First-principles data

Crystal	Symmetry	System	Functional	Volume [Å³ per atom]
TiSnSe4	P3m1	-	PET-MAD-S 1.6+D3(BJ) (machine-learned potential)	24.3
TiMoC2	R-3m	at 9 GPa	LDA	9.5
PbZnNCl	P3m1	-	PET-OMat-S+D3(BJ) (machine-learned potential)	22.4
InGa2SbAs2	P3m1	-	PET-OMAD-S (machine-learned potential)	26.5